[DFT (PBEsol)] Au2SnS2Se (space group No. 36): polycrystalline transverse sound velocity = 0.975 km/s, Debye characteristic temperature from elastic data = 109.7 K
[DFT (PBEsol)] RhNiCu (space group No. 99): polycrystalline transverse sound velocity = 2.797 km/s, Debye characteristic temperature from elastic data = 409.2 K
[DFT (PBEsol)] Mg2Cd2Se3Te (space group Pm): polycrystalline transverse sound velocity = 1.735 km/s, Debye characteristic temperature from elastic data = 190.2 K
[MACE-MPA-0 (machine-learned potential)] WNi3MgZn (space group No. 139): polycrystalline transverse sound velocity = 2.553 km/s, Debye characteristic temperature from elastic data = 360.0 K
[DFT (PBEsol)] Nb3Co2In3 (space group No. 189): polycrystalline transverse sound velocity = 2.807 km/s, Debye characteristic temperature from elastic data = 364.8 K
[DFT (PBEsol)] Na4GaI5 (space group No. 87): polycrystalline transverse sound velocity = 1.505 km/s, Debye characteristic temperature from elastic data = 155.6 K
[EAM (force field)] ZrTiTa10 (space group No. 12): polycrystalline transverse sound velocity = 2.081 km/s, Debye characteristic temperature from elastic data = 263.9 K
[DFT (PBEsol)] La2OSe2 (space group No. 72): polycrystalline transverse sound velocity = 2.131 km/s, Debye characteristic temperature from elastic data = 248.4 K
[DFT (PBEsol)] MgScNO (space group No. 51): polycrystalline transverse sound velocity = 4.299 km/s, Debye characteristic temperature from elastic data = 620.7 K
[B3LYP] AlInGa4P4Sb2 (space group No. 5): polycrystalline transverse sound velocity = 3.091 km/s, Debye characteristic temperature from elastic data = 348.9 K
[DFT (PBEsol)] Ga5P3Se3 (space group No. 25): polycrystalline transverse sound velocity = 2.675 km/s, Debye characteristic temperature from elastic data = 315.5 K
[DFT (PBEsol)] MgS (space group No. 216): polycrystalline transverse sound velocity = 2.971 km/s, Debye characteristic temperature from elastic data = 352.5 K